Calculated properties

We ran rev-vdW-DF2 on the reaction NH₃* + Cl* → NH₂* + HCl* on the Mo(111) surface (remark: freeing the products takes more than this barrier; a reactant or product has no intact minimum) and found that its d(N–H) at the transition state for the bond being cleaved is 2.08 Å, its H···Cl distance in the TS geometry (bond making) is 1.32 Å, its ν_imag of the transition state (magnitude, slab frozen) is 302 1/cm, its net charge on the adsorbate at the saddle point (Bader partitioning) is -0.58 e and its zero-point energy contribution to the forward activation barrier is -0.15 eV.